Simulation summary

When K2SiH6 (P63mc) is calculated with r²SCAN, the maximum thickness-mode coupling k_t² for longitudinal bulk acoustic waves is 2.5 %, the maximum longitudinal piezoelectric strain coefficient is 7.1 pC/N, the maximum longitudinal piezoelectric constant e$_{33}$ is 0.22 C/m2, the largest thin-film transverse piezoelectric coefficient e31,f is 0.05 C/m2, the maximum longitudinal piezoelectric voltage coefficient is 124.0 mV m/N and the max. harvester FoM e$_{31}$,f²/ε is 0.0 GPa.

When Sr$_2$Mg$_{14}$Ga$_3$ (R$\bar{3}$m, #166) (wavelength: 350, thickness: 10) is calculated with PBEsol, from the optical spectrum, the plasma frequency ω$_p$ of the free electrons is 3.56 eV.